Simulation summary

compound & symmetry & case & method & remark & result \\
\hline
Ca2SnI6 & C2/m & - & r²SCAN+rVV10 & - & atomic volume 40.7 Å³/atom \\
trigonal HfMoS3Te & P3m1, trigonal & under 0.5 GPa & LDA (VWN) & - & average DOS within approximately ±0.2 eV of the Fermi level 0.614 states/eV per atom \\
monoclinic Sr2SbAsH2 & Pm, monoclinic & - & HSE06 & - & formation energy referenced to the P21/m phases of SrAsH and SrSbH 19.61 meV/atom \\
tetragonal NaAgGa2Te4 & I-4, tetragonal & -2.25% (001) biaxial strain, out-of-plane dimension fixed & PBEsol & without LO-TO splitting & ω_max(Γ) 218 cm⁻¹ \\
rhombohedral In3Ga4P6As & R3m, rhombohedral & under biaxial strain of -1.5% in the (0001) plane & MACE-MPA-0+D3(BJ) (machine-learned potential) & without LO-TO splitting & ω_max(Γ) 373 cm⁻¹ \\
InSbGeTe4 & R3m & +1% biaxial strain in the (0001) plane & r²SCAN+rVV10 & - & atomic volume 30.6 Å³/atom \\
cubic TiRhCuSn & F-43m, cubic & - & r2SCAN & doubtful: the gap is so narrow that the bands may be crossed or inverted & calculated minimum direct band gap 1.095 eV \\
tetragonal Li2MgH4 & I4/mmm, tetragonal & - & PET-OMat-S+D3(BJ) (machine-learned potential) & without LO-TO splitting & ω_max(Γ) 1751 cm⁻¹ \\